According to HSE06 (partly with r2SCAN force constants) + T-matrix and Boltzmann transport, interstitial Cu in 3C-SiC (F-43m) (charge +1, no free-carrier scattering, 1e20 defects/cm³) (remark: the same calculation in r2SCAN missed its lab check on dopants that give free carriers; the defect's scattering is probably a little low) has a mean phonon-defect scattering rate τ⁻¹ at a frequency of 2 THz of 0.58 ns⁻¹, a mean phonon-defect scattering rate τ⁻¹ at a frequency of 3 THz of 5.4 ns⁻¹, a mean phonon-defect scattering rate τ⁻¹ at a frequency of 4 THz of 59 ns⁻¹, a mean phonon-defect scattering rate τ⁻¹ at a frequency of 6 THz of 140 ns⁻¹, a mean phonon-defect scattering rate τ⁻¹ at a frequency of 8 THz of 67 ns⁻¹ and a mean phonon-defect scattering rate τ⁻¹ at a frequency of 12 THz of 79 ns⁻¹. According to HSE06 (partly with r2SCAN force constants) + T-matrix and Boltzmann transport, a vacant O lattice site in IGZO (ZnInGaO$_{4}$) (R3m, rhombohedral) (ordered configuration, O site (1 Zn, 3 In neighbors), charge state q = 0, n$_{def}$ = 1 × 10²⁰ cm⁻³) (remark: the same calculation in r2SCAN missed its lab check; the real, disordered material conducts heat much less well; a lower structure may have been missed; this charge state may not be the stable one) has a mean phonon-defect scattering rate τ⁻¹ at a frequency of 0.5 THz of 0.11 ns⁻¹, a mean phonon-defect scattering rate τ⁻¹ at a frequency of 1 THz of 2.8 ns⁻¹, a mean phonon-defect scattering rate τ⁻¹ at a frequency of 1.5 THz of 130 ns⁻¹, a mean phonon-defect scattering rate τ⁻¹ at a frequency of 2 THz of 80 ns⁻¹, a mean phonon-defect scattering rate τ⁻¹ at a frequency of 3 THz of 50 ns⁻¹ and a mean phonon-defect scattering rate τ⁻¹ at a frequency of 4 THz of 64 ns⁻¹. According to PBEsol (partly with r2SCAN force constants) + T-matrix and Boltzmann transport, a fluorine atom occupying a phosphorus lattice site in cubic aluminium phosphide (zero net charge, vacancy-interstitial-type complex with fluorine off-center, concentration 1x10^20 cm^-3) (remark: the same calculation in r2SCAN missed its lab check) has a mean phonon-defect scattering rate τ⁻¹ at a frequency of 1 THz of 0.48 ns⁻¹, a mean phonon-defect scattering rate τ⁻¹ at a frequency of 1.5 THz of 3.7 ns⁻¹, a mean phonon-defect scattering rate τ⁻¹ at a frequency of 2 THz of 30 ns⁻¹, a mean phonon-defect scattering rate τ⁻¹ at a frequency of 3 THz of 96 ns⁻¹, a mean phonon-defect scattering rate τ⁻¹ at a frequency of 4 THz of 92 ns⁻¹ and a mean phonon-defect scattering rate τ⁻¹ at a frequency of 6 THz of 170 ns⁻¹. According to PBEsol (partly with r2SCAN force constants) + T-matrix and Boltzmann transport, sodium at an interstitial site in zinc blende Ge$_{0.5}$Si$_{0.5}$ (ordered structure, +1 charge state, defect concentration 1×10²⁰ cm⁻³, electron-phonon scattering neglected) (remark: the same calculation in r2SCAN missed its lab check on dopants that give free carriers; the real, disordered material conducts heat much less well) has a mean phonon-defect scattering rate τ⁻¹ at a frequency of 0.5 THz of 0.0051 ns⁻¹, a mean phonon-defect scattering rate τ⁻¹ at a frequency of 1 THz of 0.094 ns⁻¹, a mean phonon-defect scattering rate τ⁻¹ at a frequency of 1.5 THz of 0.60 ns⁻¹, a mean phonon-defect scattering rate τ⁻¹ at a frequency of 2 THz of 4.0 ns⁻¹, a mean phonon-defect scattering rate τ⁻¹ at a frequency of 3 THz of 59 ns⁻¹ and a mean phonon-defect scattering rate τ⁻¹ at a frequency of 4 THz of 75 ns⁻¹. According to PBEsol (partly with r2SCAN force constants) + T-matrix and Boltzmann transport, iron at an interstitial site in monoclinic hafnium dioxide (q = +3, S = 3/2, without phonon–carrier scattering, n$_{def}$ = 1×10²⁰ cm⁻³) (remark: the same calculation in r2SCAN missed its lab check on dopants that give free carriers; the defect's scattering is probably a little low; leaves out scattering by the defect's spin or reorientation; the host's anharmonic force constants fit less well than usual) has a mean phonon-defect scattering rate τ⁻¹ at a frequency of 1.5 THz of 6.9 ns⁻¹, a mean phonon-defect scattering rate τ⁻¹ at a frequency of 2 THz of 22 ns⁻¹, a mean phonon-defect scattering rate τ⁻¹ at a frequency of 3 THz of 81 ns⁻¹, a mean phonon-defect scattering rate τ⁻¹ at a frequency of 4 THz of 110 ns⁻¹, a mean phonon-defect scattering rate τ⁻¹ at a frequency of 6 THz of 120 ns⁻¹ and a mean phonon-defect scattering rate τ⁻¹ at a frequency of 8 THz of 110 ns⁻¹. At the PBEsol (partly with r2SCAN force constants) + T-matrix and Boltzmann transport level, a gold atom occupying an aluminum lattice site in corundum (aluminium oxide) (1E20 defects/cm3 of charge -2, Au relaxes away from the ideal site, phonon scattering by carriers not included) (remark: the same calculation in r2SCAN missed its lab check on dopants that give free carriers; the defect's scattering is probably a little low) shows a mean phonon-defect scattering rate τ⁻¹ at a frequency of 2 THz of 130 ns⁻¹, a mean phonon-defect scattering rate τ⁻¹ at a frequency of 3 THz of 74 ns⁻¹, a mean phonon-defect scattering rate τ⁻¹ at a frequency of 4 THz of 47 ns⁻¹, a mean phonon-defect scattering rate τ⁻¹ at a frequency of 6 THz of 140 ns⁻¹, a mean phonon-defect scattering rate τ⁻¹ at a frequency of 8 THz of 190 ns⁻¹ and a mean phonon-defect scattering rate τ⁻¹ at a frequency of 12 THz of 230 ns⁻¹. At the PBEsol (partly with r2SCAN force constants) + T-matrix and Boltzmann transport level, hydrogen at an interstitial site in gallium(III) phosphide (GaP) (q = +1, defect density 1×10²⁰ cm⁻³, without phonon-carrier scattering) (remark: the same calculation in r2SCAN missed its lab check on dopants that give free carriers; the defect's scattering is probably a little low; rough, as an atom is too loosely held to be harmonic) shows a mean phonon-defect scattering rate τ⁻¹ at a frequency of 0.5 THz of 0.18 ns⁻¹, a mean phonon-defect scattering rate τ⁻¹ at a frequency of 1 THz of 6.8 ns⁻¹, a mean phonon-defect scattering rate τ⁻¹ at a frequency of 1.5 THz of 240 ns⁻¹, a mean phonon-defect scattering rate τ⁻¹ at a frequency of 2 THz of 64 ns⁻¹ and a mean phonon-defect scattering rate τ⁻¹ at a frequency of 3 THz of 41 ns⁻¹. According to HSE06 (partly with r2SCAN force constants) + T-matrix and Boltzmann transport, a calcium atom occupying a gallium lattice site in gallium(III) arsenide (GaAs) (q = -1, defect density 1×10²⁰ cm⁻³, without phonon-carrier scattering) (remark: the same calculation in r2SCAN missed its lab check on dopants that give free carriers; the defect's scattering is probably a little low; from a small supercell, whose images affect the defect strongly) has a mean phonon-defect scattering rate τ⁻¹ at a frequency of 0.5 THz of 0.18 ns⁻¹, a mean phonon-defect scattering rate τ⁻¹ at a frequency of 1 THz of 5.7 ns⁻¹, a mean phonon-defect scattering rate τ⁻¹ at a frequency of 1.5 THz of 210 ns⁻¹, a mean phonon-defect scattering rate τ⁻¹ at a frequency of 2 THz of 98 ns⁻¹, a mean phonon-defect scattering rate τ⁻¹ at a frequency of 3 THz of 56 ns⁻¹ and a mean phonon-defect scattering rate τ⁻¹ at a frequency of 4 THz of 5.1 ns⁻¹. At the HSE06 (partly with r2SCAN force constants) + T-matrix and Boltzmann transport level, iron at an interstitial site in corundum-type gallia (q = +2, S = 4/2, without phonon–carrier scattering, n$_{def}$ = 1×10²⁰ cm⁻³) (remark: the same calculation in r2SCAN missed its lab check on dopants that give free carriers; the defect's scattering is probably a little low; leaves out scattering by the defect's spin or reorientation) shows a mean phonon-defect scattering rate τ⁻¹ at a frequency of 1.5 THz of 7.7 ns⁻¹, a mean phonon-defect scattering rate τ⁻¹ at a frequency of 2 THz of 29 ns⁻¹, a mean phonon-defect scattering rate τ⁻¹ at a frequency of 3 THz of 220 ns⁻¹, a mean phonon-defect scattering rate τ⁻¹ at a frequency of 4 THz of 150 ns⁻¹, a mean phonon-defect scattering rate τ⁻¹ at a frequency of 6 THz of 150 ns⁻¹ and a mean phonon-defect scattering rate τ⁻¹ at a frequency of 8 THz of 200 ns⁻¹. At the HSE06 (partly with r2SCAN force constants) + T-matrix and Boltzmann transport level, a tin atom occupying a magnesium lattice site in magnesia (MgO) (q = +2, defect density 1×10²⁰ cm⁻³, without phonon-carrier scattering) (remark: the same calculation in r2SCAN missed its lab check on dopants that give free carriers; the defect's scattering is probably a little low) shows a mean phonon-defect scattering rate τ⁻¹ at a frequency of 2 THz of 1.6 ns⁻¹, a mean phonon-defect scattering rate τ⁻¹ at a frequency of 3 THz of 12 ns⁻¹, a mean phonon-defect scattering rate τ⁻¹ at a frequency of 4 THz of 83 ns⁻¹, a mean phonon-defect scattering rate τ⁻¹ at a frequency of 6 THz of 170 ns⁻¹, a mean phonon-defect scattering rate τ⁻¹ at a frequency of 8 THz of 94 ns⁻¹ and a mean phonon-defect scattering rate τ⁻¹ at a frequency of 12 THz of 190 ns⁻¹. According to PBEsol (partly with r2SCAN force constants) + T-matrix and Boltzmann transport, Fe on Si's site in diamond cubic Si (Fd-3m) (charge -1, 1 unpaired electron, no free-carrier scattering, 1e20 defects/cm³) (remark: the same calculation in r2SCAN missed its lab check on dopants that give free carriers; leaves out scattering by the defect's spin or reorientation; rough, as its electronic state depends on the k-points) has a mean phonon-defect scattering rate τ⁻¹ at a frequency of 1 THz of 11 ns⁻¹, a mean phonon-defect scattering rate τ⁻¹ at a frequency of 1.5 THz of 640 ns⁻¹, a mean phonon-defect scattering rate τ⁻¹ at a frequency of 2 THz of 150 ns⁻¹, a mean phonon-defect scattering rate τ⁻¹ at a frequency of 3 THz of 120 ns⁻¹, a mean phonon-defect scattering rate τ⁻¹ at a frequency of 4 THz of 110 ns⁻¹ and a mean phonon-defect scattering rate τ⁻¹ at a frequency of 6 THz of 97 ns⁻¹. At the HSE06 (partly with r2SCAN force constants) + T-matrix and Boltzmann transport level, an iron atom occupying a gallium lattice site in gallium(III) nitride (GaN) (neutral charge state, spin moment 5 μ$_{B}$, defect density 1×10²⁰ cm⁻³) (remark: the same calculation in r2SCAN missed its lab check; leaves out scattering by the defect's spin or reorientation) shows a mean phonon-defect scattering rate τ⁻¹ at a frequency of 1 THz of 0.011 ns⁻¹, a mean phonon-defect scattering rate τ⁻¹ at a frequency of 1.5 THz of 0.055 ns⁻¹, a mean phonon-defect scattering rate τ⁻¹ at a frequency of 2 THz of 0.16 ns⁻¹, a mean phonon-defect scattering rate τ⁻¹ at a frequency of 3 THz of 0.66 ns⁻¹, a mean phonon-defect scattering rate τ⁻¹ at a frequency of 4 THz of 1.6 ns⁻¹ and a mean phonon-defect scattering rate τ⁻¹ at a frequency of 6 THz of 5.3 ns⁻¹.